First-principles data

compound, system, method, remark, "infrared intensity (per cell, field normal to the surface) [km/mol]"
Si(100)-(2×1)-H phase with all dimers doubly occupied as H–Si–Si–H, "band of the symmetric C-H stretch of CH3 bonded to C (one mode per cell) at the reacting site after the step Si-H* + Si(nPr)(OMe)3 → Si-Si(nPr)(OMe)2* + MeOH, 1.2 nm² surface cell", DFT-PBEsol, not checked against measurements; the product may have lower forms, 11